DFT results

[ωB97M-V/SMD//B3LYP-D4] cleavage of the Si–Ge bond by HCl in water for the Si(GeH3)(OH)2-GeH3 cluster model of SiGe, extra explicit H2O: 3, etchant: 1 mol/L, preassociated, pathway: direct, no adduct (remark: this method missed its lab check): E_elec(RC) rel. to isolated reactants = -46.3 kJ mol⁻¹, electronic energy of the first transition state relative to the separated reactants (Si-Cl forms and Si-Ge breaks) = 37.9 kJ/mol, ΔE_elec of the intermediate (bond ruptured, new substituent on the central atom) relative to infinitely separated reactants = 26.6 kJ mol⁻¹, electronic energy of the second transition state (2 hydrogen transfers) with respect to the isolated reactants = 40.7 kJ mol⁻¹, electronic energy change from the isolated reactants to the product complex = -101.4 kJ mol⁻¹
[r²SCAN+rVV10] amorphous HfO2 film surface with an areal OH density of 6.7/nm², reaction PhPO3H2 → C6H6O3P* + H* (by O-H scission; PhPO3H2 = phenylphosphonic acid), slab cell with a surface area of 1.19 nm² (remark: not checked against measurements; one patch of a glass that a learned potential made): reaction energy from the separated reactants to the adsorbed products = -2.56 eV
[scalar-relativistic r²SCAN] an isolated pair of neutral H and Ge atoms, lowest electronic state found, positive if the Ge end is positive: permanent dipole moment (PDM) at R = 0.6 Å = -0.20 D, permanent dipole moment (PDM) at R = 0.7 Å = -1.63 D, permanent dipole moment (PDM) at R = 0.8 Å = -1.61 D, permanent dipole moment (PDM) at R = 0.9 Å = -1.51 D, permanent dipole moment (PDM) at R = 1 Å = -1.34 D, permanent dipole moment (PDM) at R = 1.1 Å = -1.13 D
[transition-state theory on r²SCAN+rVV10] bare Ru(0001), HfCl4 adsorbed on a full inhibitor layer of aniline (bound by aniline → C6H6N* + ½ H2; 1.9 per nm²), less one molecule per cell,, 1.57 nm² cell, gas at 10 Pa (remark: not checked against measurements; with estimated vibrations): common logarithm of the fraction of sites occupied by the intact molecule at equilibrium at 250 °C, disregarding reactions = 0.0
[ωB97M(2)//PBE0-D3(BJ)] the gas-phase reaction Ba(dmae)2 → Ba(dmae) + dmae, dmae: 2-dimethylaminoethoxo (remark: not checked against measurements): BDE at 298 K = 427.3 kJ mol⁻¹
[r2SCAN] amorphous-phase Ga2O3, O atom (bonded to 4 Ga; 3.21 Å from the defect) at an O vacancy holding one H (charge +1; as H on metal; the missing O was bonded to 4 Ga; nearest metals Ga at 1.8 Å, Ga at 2.1 Å, Ga at 2.2 Å, Ga at 2.3 Å and Ga at 3.4 Å) (remark: not checked against measurements; a learned potential made the glass; without the cell's charged background, about 0.2 eV higher per unit of positive charge; with the core hole its sign may differ): initial-state ΔBE(O 1s) vs. the O mean in the defect-free film = 0.50 eV, defect-induced initial-state shift in the O 1s binding energy of the same atom = 0.19 eV
[r2SCAN] amorphous In-Ga-Zn-O (In:Ga:Zn = 5:1:3), In atom (bonded to 5 O at 2.08 to 2.23 Å), pristine, quenched model 1 (remark: such values missed their lab check, which had only other elements; a learned potential made the glass): ¹¹⁵In quadrupolar coupling constant C_Q = -157 MHz, EFG asymmetry parameter η = 0.52
[r²SCAN-D4//PBE0-D3(BJ)] gas-phase reaction Zn(C2H5)(dmap) → Zn(C2H5)(CH3) + CH3N(CH3)CH2CHO, dmap: 1-dimethylamino-2-propoxide (remark: the same calculation in ωB97M-V missed its lab check on main-group barriers): single-step activation enthalpy at 298 K = 182.6 kJ mol⁻¹
[r²SCAN+rVV10] one Au atom on a free-standing 1H-MoS2 monolayer with a top-bottom S vacancy pair at the closest possible separation, adsorbed state, relaxed: net Bader charge of Au = -0.18 e, Au magnetic moment (Hirshfeld) = 0.03 μ_B, net magnetic moment (spin) = 1 μ_B, nearest-neighbour Au–Mo distance = 2.71 Å
[RPBE//rev-vdW-DF2] scission of N(CH3)2* into CH3NCH2* and H* on the (011) face of IrSi terminated by Si (axes b < a < c) (remark: not checked against measurements): ΔE_rxn (species adsorbed separately) = 0.53 eV
[LC-ωPBE-D3(BJ)/SMD//B3LYP-D4] formation of CH3COOH and SiH(SiH3)(OSiH3)2 from CH3C(O)OOH and SiH(SiH3)2(OSiH3) in aqueous solution, undissociated solutes at 1 mol L⁻¹ in pure water, no explicit solvent molecules (remark: checked against only a few measurements): ΔG of reaction (25 °C) = -521.2 kJ mol⁻¹
[ωB97M-V/SMD//B3LYP-D4] aqueous-phase oxidation of GeH(SiH3)(OH)-SiH3 (a model cluster for SiGe) with H2O2 at the Ge-Si bond, stepwise oxidative pathway, 1 M etchant, 3 added explicit waters (remark: this method missed its lab check): electronic energy change from the isolated reactants to the product complex = -492.5 kJ mol⁻¹
[CCSD(T)//PBE0-D3(BJ)] the gas-phase reaction Al(N(CH3)2)2I → Al(N(CH3)2)I + N(CH3)2 (remark: not checked against measurements): molar enthalpy of reaction at 298 K = 378.6 kJ mol⁻¹
[r²SCAN molecular dynamics] β-Si3N4(0001) with 6.0 F and 6.0 NH per nm², recoil ejection of SiF from the surface, kick along the outward normal to the group SiF as a whole, which has 3 Si-N bonds to the surface and whose Si lies 1.28 Å below the highest atom, 1.50 nm² cell at 0 K, one trajectory after a recoil of 21.86 eV: instantaneous restoring force experienced by the SiF moiety at time 76.17 fs = 3.35 eV/Å, instantaneous restoring force experienced by the SiF moiety at time 119.61 fs = 1.25 eV/Å
[B2GP-PLYP-D3(BJ)//ωB97X-D3(BJ)] gas-phase dissociation Ti(NMe2)2(OH)2 → Ti(NMe2)2(OH) + OH (remark: not checked against measurements): bond dissociation energy at 0 K = 4.94 eV
[PBE0-D3(BJ)] gas-phase reaction AlMe3(PH3) → AlMe3 + PH3: reactant Al-P distance to the leaving group = 2.581 Å, total Mayer-Wiberg bond order to the leaving ligand = 0.47, relaxed bond force constant k_relaxed for the bond that dissociates = 44 N/m, net Bader charge on the leaving group in the reactant = 0.02 e, electronic dissociation energy to unrelaxed fragments = 67 kJ mol⁻¹
[rev-vdW-DF2] CCCCC on Si-terminated Mo3Si(110): net atoms-in-molecules (AIM) charge of the adsorbate = -4.15 e, ΔΦ upon adsorption (1 adsorbate per 1.35 nm²) = 0.06 eV, highest harmonic vibrational frequency of the adsorbate = 1566 cm⁻¹
[rev-vdW-DF2] SiH2F2* dissociation to SiHF2* + H* at the (211) surface of rhodium (remark: this method missed its lab check; it probably has a faster way to split; no saddle, as the path falls straight to the products; a reactant or product has no intact minimum; further bonds break past the saddle): highest energy on the proposed pathway, relative to the vapour-phase reactant = -2.44 eV
[HSE06 at r²SCAN's lattice] wurtzite AlN (P6_3mc), hydrogen–carbon complex (H(i)–C(N)), charge state 0, Cs symmetry: carbon–hydrogen bond distance in the defect center = 1.095 Å
[HISS] near-interface oxygen vacancy in a-HfO2/a-InGa3Zn2O8, 0.7 Å from interface 1 in a-InGa3Zn2O8, coordinated by 1 Ga, 1 Hf and 1 Zn (remark: one site in one model; shallow levels aren't counted; a nearby site is lower; a lower state of another sort isn't counted; a lower structure may be missing): preferred charge state for a Fermi level at the valence band top of amorphous InGa3Zn2O8 = 2 e, stable defect charge for the Fermi level at the bottom of the conduction band of amorphous InGa3Zn2O8 = 0.00 e
[r²SCAN with a full core hole] amorphous In-Zn oxide (In:Zn = 1:3), O atom (neighbours Zn at 1.92 Å (which has 4 O), Zn at 2.01 Å (4 O), Zn at 2.04 Å (4 O), In at 2.09 Å (6 O)), defect-free, quenched sample 3, 1 eV broadening, energy scale calibrated to ZnO's measured peak (remark: such values missed their lab check; a learned potential made the glass): O K-edge absorption onset at a cross section of 0.25 Mb = 531.85 eV, center of gravity of the O K-edge absorption from 528 to 548 eV = 538.67 eV, energy of the 1st of 3 peaks in the oxygen K-edge X-ray absorption spectrum = 534.2 eV, energy position of oxygen K-edge XANES peak 2 of 3 = 536.1 eV, oxygen K-edge NEXAFS peak position (3rd peak out of 3) = 538.5 eV
[r2SCAN] amorphous In-Ga-Zn-O (In:Ga:Zn = 4:2:3), Zn atom (bonded to 4 O; 3.75 Å from the defect) at interstitial H (charge -1; as H on metal; nearest metals Ga at 1.6 Å, Zn at 2.0 Å, In at 2.7 Å, Zn at 3.0 Å and Zn at 3.3 Å) (remark: not checked against measurements; a learned potential made the glass; usually not the lowest form at this charge; without the cell's charged background, about 0.2 eV higher per unit of positive charge; with the core hole its sign may differ): initial-state ΔBE(Zn 1s) vs. the Zn mean in the defect-free film = 0.44 eV, defect-induced initial-state shift in the Zn 1s binding energy of the same atom = -0.04 eV
[LDA] Ba-doped polar orthorhombic HfO2 (Pca2₁) with Ba on 3.12% of cation sites and charge-compensating vacancies on 1.56% of O sites, ε = -2% (biaxial), (001) film, Hf31BaO63 SQS supercell, uniform P reversal along the tetragonal-mediated path (remark: not checked against measurements; the tetragonal structure is distorted): transition-state energy for polarization switching, relative to the initial polar state = 90.8 meV per formula unit, end-point energy difference of the switching path (final minus initial) at fixed dopant arrangement = 57.1 meV per formula unit, Ps = ΔP/2 along the c axis = 55.5 μC/cm²
[r2SCAN] NTa (P-6m2), WC-type, uniaxial strain perpendicular to (11-20), lateral lattice parameters fixed: interatomic distance of the most elongated Ta-N neighbor pair at 33% strain in tension = 2.604 Å